Calculated properties

substitutional indium (In_Hf) near the interface in an amorphous HfO₂-on-InGa₃Zn₂O₈ stack, both layers amorphous (z = 5.7 Å into a-HfO₂ (z = 0 at interface 1), bonding neighbors: 7 O) was studied in TASK (remark: one site in one model; the glass itself may hold the carrier; involves a charge at which the stack's own anions bond to each other; the same calculation in HSE06 missed its lab check), where its defect level (+1/-1) above EV of a-InGa₃Zn₂O₈ equals 0.63 eV.